RPBE//rev-vdW-DF2 run on CHCHC* dissociation into CHCC* + H* on ScSi(010) (Sc/Si termination, c < a < b setting) (remark: not checked against measurements; the program warned about an electronic state) finished: ΔE of reaction with adsorbates at infinite separation = 0.47 eV
optB88-vdW//rev-vdW-DF2 run on reaction Ru(EtCp)(dmpd)* → Ru(EtCp)* + dmpd* on Ru(0001), dmpd: 2,4-dimethylpentadienyl (remark: this method puts whole depositions too far uphill; an adsorbed state has a lower form, perhaps behind a barrier) finished: ΔE of reaction with adsorbates at infinite separation = -2.63 eV
r2SCAN+rVV10 run on amorphous Si2N2O surface terminated with 1.7 NH2, 3.4 OH and 3.4 NH groups per nm², reaction Mo(CO)6 → Mo(CO)5* + CO, A = 1.18 nm² per cell (remark: not checked against measurements; its edge-sharing tetrahedra may be unusually reactive; one patch of a glass that a learned potential made; the slab has a lower form) finished: ΔE, separated reactants → adsorbed products = 0.11 eV, reaction energy from the separated reactants to the separated products = 0.31 eV, energy required to desorb the gaseous product = 0.20 eV
optB88-vdW//rev-vdW-DF2 run on decomposition of adsorbed MoO(HCl)(NH2)Cl to adsorbed MoO(NH2)Cl and HCl over the Mo/N-terminated (001) surface of β-Mo2N (remark: this method puts whole depositions too far uphill) finished: ΔE of reaction with adsorbates at infinite separation = -0.24 eV
rev-vdW-DF2 run on Ti(HBr)NBr2* formation from Ti(NH)Br3* on N/Ti-terminated TiN(100) (remark: this method puts whole depositions too far uphill; a bond is so stretched that an adsorbate may be little more than its pieces) finished: ΔE of reaction with adsorbates at infinite separation = 2.29 eV
RPBE//rev-vdW-DF2 run on TiI2* + H* → TiI* + HI* on γ-TiAl(110) (Al termination) (remark: this method puts whole depositions too far uphill; may include the slab's own magnetism) finished: ΔE of reaction with adsorbates at infinite separation = 2.15 eV
RPBE//r2SCAN+rVV10 run on adsorbate-free, SrO-terminated (001) slab of tetragonal SrTiO3, etch step *Sr + *OH + HBr(g) → *Sr-Br + H2O(g) (HBr turning OH into H2O, with its Br going to Sr; once the site has reacted with 1 HBr), surface area of 1.21 nm² per cell (remark: not checked against measurements; other bonds change too) finished: overall reaction energy at the most favorable site found, separated reactants to separated products = -1.15 eV
PBE0-D3(BJ) on r2SCAN+rVV10 geometries run on amorphous La2Si2O7 network, reaction La-O + H2O → La-OH + H-O of one molecule with one La-O bond, for a single typical 2.51 Å bond, target La 7-fold coordinated by O, leaving O attached to 1 Si and 2 La at 97° and 136° to the bond (remark: the same calculation in r2SCAN+rVV10 missed its lab check on reaction energies; a learned potential made the glass; other bonds change too; the search is unsure in glasses with a metal) finished: ΔE_rxn (vs. free molecule + empty glass, negative = favourable) = 0.13 eV
HSE06-D3(BJ)//r2SCAN+rVV10 run on OH-terminated amorphous TiO2 (4.1 OH nm⁻²), reaction O-H* + MoCl5 → O-MoCl4* + HCl at a full inhibitor layer of butanethiol (bound by BuSH + OH* → C4H9S* + H2O; 2.7 per nm²), less one molecule per cell,, A = 1.46 nm² per cell (remark: not checked against measurements; one patch of a glass that a learned potential made; other bonds change too; the separated products may be too high) finished: reaction energy from the separated reactants to the separated products = -1.51 eV
optB88-vdW//rev-vdW-DF2 run on reaction cyclo[CH(SiCl3)CHCHCHCH]* → cyclo[CH(SiCl2)CHCHCHCH]* + Cl* on Si-terminated TiSi(210) (axes b < c < a) (remark: not checked against measurements) finished: ΔE of reaction with adsorbates at infinite separation = -1.61 eV
HSE06-D3(BJ)//r2SCAN+rVV10 run on bare β-Si3N4(0001), reaction InMe3 → InMe2* + Me* (dissociative adsorption), in-plane supercell area of 1.50 nm² (remark: not checked against measurements; other bonds change too) finished: reaction energy ΔE (separated reactants → product) = -6.14 eV
optB88-vdW//rev-vdW-DF2 run on surface reaction SiHN(CH3)2_ads → N(CH3)2_ads + SiH_ads at the Co/Si-terminated (100) surface of CoSi (remark: not checked against measurements) finished: ΔE of reaction with adsorbates at infinite separation = 0.21 eV
RPBE//rev-vdW-DF2 run on surface reaction HBr* + O* → OH* + Br* on the Mo(110) surface (remark: not checked against measurements) finished: ΔE of reaction with adsorbates at infinite separation = -1.38 eV
RPBE//r2SCAN+rVV10 run on bare W(110) surface, reaction EtSH → C2H5S* + H* (by C-H scission; EtSH = ethanethiol), A = 1.13 nm² per cell (remark: not checked against measurements) finished: ΔE, separated reactants → adsorbed products = -0.81 eV
rev-vdW-DF2//r2SCAN+rVV10 run on bare tetragonal W2N(001), of the β-Mo2N type, reaction H2 → H* + H* (with one H going to the surface's N), A = 1.46 nm² per cell (remark: not checked against measurements; its electronic state is in doubt; the slab has a lower form) finished: adsorbed-product state energy with respect to the isolated reactants (with annealing of the surface) = -0.23 eV
optB88-vdW//r2SCAN+rVV10 run on OH-terminated amorphous Al2O3 (7.2 OH nm⁻²), reaction [C4H12NSi]* + Mo(MeCp)(CO)2(NO) → [C4H12NSi]Mo(MeCp)(CO)(NO)* + CO (Mo(MeCp)(CO)2(NO) = dicarbonyl(methylcyclopentadienyl)(nitrosyl)molybdenum) at a full inhibitor layer of bis(dimethylamino)dimethylsilane (bound by SiMe2(NMe2)2 + H* → SiC4H12N* + C2H7N; 1.8 per nm²), A = 1.11 nm² per cell (remark: not checked against measurements; one patch of a glass that a learned potential made; the slab has a lower form) finished: ΔE, separated reactants → adsorbed products = 0.63 eV, reaction energy from the separated reactants to the separated products = 0.87 eV